According to DFT (r2SCAN), cubic NiPdCuAl (F-43m, cubic) has an unscreened Drude plasma energy of 6.66 eV, a lowest plasmon excitation energy of 16.25 eV, a −ε1/ε2 at 633 nm of 0.31, a solar energy absorption of an opaque layer of 34 %, a luminous transmittance of a 10 nm thick film of 30 % and a mean imaginary part of the interband dielectric function from 800 to 2500 nm of 18. At the DFT (r2SCAN) level, GdC2 (I4/mmm) (remark: metallic, and in good metals electrons carry most of the heat) shows a Pugh's ratio B/G of 2.49, a speed of sound (longitudinal) of 5.00 km/s, a shear sound velocity of 2.56 km/s, an average sound velocity of 2.87 km/s, a Debye temperature TD of 350 K and a κL,min of 0.95 W/mK. At the DFT (r2SCAN) level, SrPtGa6 (P4/mmm) shows a real dielectric function ε1(633 nm) of -5.1 and an imaginary dielectric function ε2(633 nm) of 19. According to DFT (r2SCAN), NaAc(CO3)2 (Pmc21) has a C11 of 154 GPa, a C12 of 27.0 GPa, a C13 of 49.8 GPa, a C22 of 124 GPa, a C23 of 52.7 GPa and a C33 of 94.9 GPa. At the r2SCAN+rVV10 level, Y8GeBi3Te4 (R-3m) shows a shortest Y–Ge bond length of 2.91 angstrom, a shortest Y–Bi bond length of 3.07 angstrom and a shortest Y–Te bond length of 3.10 angstrom. According to r2SCAN+U, rhombohedral CuInGaO4 (R3m, rhombohedral) has an avg. Bader vol. (Cu) of 9.9 Å³, an avg. Bader vol. (In) of 12.0 Å³, an avg. Bader vol. (Ga) of 8.2 Å³ and an avg. Bader vol. (O) of 12.7 Å³. According to DFT (r2SCAN), rhombohedral SnVS2 (R-3m, rhombohedral) has a normalized first moment of the occupied S 3p projected density of states about EF of -3.60 eV. According to DFT (r2SCAN), monoclinic La3B2N3 (P2/m, monoclinic) has an interband part of Im ε(ω) at a photon energy of 0.5 eV of 12, an interband part of Im ε(ω) at a photon energy of 0.75 eV of 13, an interband part of Im ε(ω) at a photon energy of 1 eV of 8.6, an interband part of Im ε(ω) at a photon energy of 1.25 eV of 5.5, an interband part of Im ε(ω) at a photon energy of 1.5 eV of 5.8 and an interband part of Im ε(ω) at a photon energy of 2 eV of 6.5. At the DFT (r2SCAN) level, tetragonal MgNi4Al3 (P4/mmm, tetragonal) shows a resistivity × MFP, worst axis of 15.7 ×10⁻¹⁶ Ω m². According to DFT (r2SCAN), rhombohedral Ca4MgZnGa2 (R-3m, rhombohedral) has an absolute value of eQV_zz/h at the zinc nucleus of 2.61 MHz, a highest ν_NQR(Zn) of 0.784 MHz, a main component Vzz of the EFG tensor at Ga of 0.46 ×10²¹ V/m², an asymmetry parameter of the electric field gradient at Ga of 0.00, an absolute value of eQV_zz/h at the gallium nucleus of 1.89 MHz and a highest ν_NQR(Ga) of 0.946 MHz. According to r2SCAN+rVV10, monoclinic Ba2LaAl2P4 (C2/m, monoclinic) has a real dielectric function ε1(633 nm) of 9.7 and an imaginary dielectric function ε2(633 nm) of 3.1. According to DFT (r2SCAN), hexagonal AgF3 (silver trifluoride) (P6122, hexagonal) has an energy separation ΔE to the next valence band of 0.22 eV. At the r2SCAN + spin-orbit coupling level, C17H15ClO5 (P-1) shows a magnitude of the valence-band spin splitting of 0.00 meV, an α (VB spin splitting) of 0.00 eV Å, an energy separation of the spin-split conduction bands of 0.00 meV and a k-linear conduction-band spin-splitting coefficient of 0.00 eV Å. According to r2SCAN+rVV10, monoclinic InAsSe3 (C2/m, monoclinic) has a theoretical min. direct gap of 0.41 eV. At the DFT (r2SCAN) level, CoIrGe (Pnma) shows a mean Bader charge on cobalt atoms of 0.34 e, a mean Bader charge on iridium atoms of -0.85 e and a mean Bader charge on germanium atoms of 0.51 e. According to DFT (r2SCAN), orthorhombic YZrIn2 (Pmmm, orthorhombic) has a largest spin magnetic moment in an atom-centered sphere of 0.31 Bohr magnetons. According to DFT (r2SCAN), hexagonal Sc4InGeN2 (P-6m2, hexagonal) has a V/N of 16.2 Å^3/atom. At the DFT (r2SCAN) level, rhombohedral MnCo2NiGa4 (R-3m, rhombohedral) shows a real dielectric function ε1(633 nm) of 0.11 and an imaginary dielectric function ε2(633 nm) of 14. At the DFT (r2SCAN) level, trigonal Na3RhCl6 (sodium hexachlororhodate(III)) (P-31c, trigonal) shows a shear modulus of 9.6 GPa, a Young's modulus of 25.2 GPa, a negative ratio of transverse to axial strain of 0.32, a density of 2.66 g/cm^3, a B of 22.9 GPa and an elastic anisotropy index Aᵁ of 0.22. At the DFT (r2SCAN) level, tetragonal CrFeNi2 (I-4m2, tetragonal) shows a spontaneous magnetization of 0.097 T and a Fermi-level spin polarization of -53 %. According to DFT (r2SCAN), tetragonal Ag2Au9Ge (P4/mmm, tetragonal) has a V/N of 17.6 Å^3/atom. At the DFT (r2SCAN) level, monoclinic KAgRe2O8 (C2/m, monoclinic) shows a mean Bader charge on potassium atoms of 0.91 e, a mean Bader charge on silver atoms of 0.81 e, a mean Bader charge on rhenium atoms of 2.90 e and a mean Bader charge on oxygen atoms of -0.94 e. According to DFT (r2SCAN), trigonal KScMo2O8 (potassium scandium molybdate) (P-3m1, trigonal) has a me* of 1.40 m0. According to DFT (r2SCAN), cubic AuCr2S4 (Fd-3m, cubic) has an interband part of Im ε(ω) at a photon energy of 0.5 eV of 27, an interband part of Im ε(ω) at a photon energy of 0.75 eV of 7.3, an interband part of Im ε(ω) at a photon energy of 1 eV of 3.7, an interband part of Im ε(ω) at a photon energy of 1.25 eV of 3.3, an interband part of Im ε(ω) at a photon energy of 1.5 eV of 3.6 and an interband part of Im ε(ω) at a photon energy of 2 eV of 7.2. At the r2SCAN+U+rVV10 level, C14H26MnO20S2 (P-1) shows an energy above the convex hull of 102 meV/atom and a density of 1.82 g/cm^3. At the r2SCAN+rVV10 level, NH4TlBr3 (P1) shows an occupation n_6s per Tl atom of 1.6, a centroid of the occupied Tl 6s PDOS (E_VBM = 0) of -4.58 eV, an occupation n_6p per Tl atom of 0.8, a centroid of the occupied Tl 6p PDOS (E_VBM = 0) of -2.49 eV, an occupation n_2p per N atom of 4.2 and a centroid of the occupied N 2p PDOS (E_VBM = 0) of -8.48 eV. At the DFT (r2SCAN) level, hexagonal YSc6Hf2 (P-6m2, hexagonal) shows a free-carrier plasma frequency of 2.34 eV, a Fermi-surface rms average of vF of 2.74 ×10⁵ m/s, a ρλ of 25.8 ×10⁻¹⁶ Ω m², a minimum plasma frequency of 0.48 eV, a maximum plasma energy ħω_p of 2.84 eV and a ρλ along the most favorable axis of 17.5 ×10⁻¹⁶ Ω m². According to DFT (r2SCAN), θ-Fe4Al13 (C2/m) has a shear modulus of 84.8 GPa, a Young's modulus of 208 GPa, a negative ratio of transverse to axial strain of 0.23, a density of 3.98 g/cm^3, a B of 126 GPa and an elastic anisotropy index Aᵁ of 0.16. Measurements on it find a density of 3.847 g/cm³ (monoclinic, single crystal). At the DFT (r2SCAN) level, AcHCl2 (P21/m) shows an occupation n_6d per Ac atom of 1.6, an occupation n_5f per Ac atom of 0.4, a centroid of the occupied Ac 5f PDOS (E_VBM = 0) of -1.59 eV, an occupation n_1s per H atom of 1.1, a centroid of the occupied H 1s PDOS (E_VBM = 0) of -0.73 eV and an occupation n_3p per Cl atom of 5.4. According to r2SCAN+rVV10, monoclinic C3H5ClN2O (P21/c, monoclinic) has an occupation n_2p per N atom of 3.2, a centroid of the occupied N 2p PDOS (E_VBM = 0) of -6.38 eV, an occupation n_3p per Cl atom of 5.7 and a centroid of the occupied Cl 3p PDOS (E_VBM = 0) of -0.47 eV. According to r2SCAN+U, tetragonal ZnMnRuO6 (P42nm, tetragonal) has an electron eff. mass (ab plane) of 4.8 m0 and a conduction-band effective mass along c of 10 m0. At the DFT (r2SCAN) level, orthorhombic CaCr2B6 (Immm, orthorhombic) shows a ΔEf of -0.44 eV per atom.